Computed values

| compound | system | method | remark | total spin-up minus spin-down population of the C atoms [electrons] | total spin-up minus spin-down population of the Mg atoms [electrons] | total spin-up minus spin-down population of the Si atoms [electrons] |
|---|---|---|---|---|---|---|
| 4H-SiC | Mg-for-Si substitution next to a Si monovacancy, 4H, q = +1, S = 3/2, Si(k)–Si(k) sites, approx. C1 symmetry | HSE06 | a state with opposed spins is lower; the ground state is unsure | 2.80 | 0.05 | 0.15 |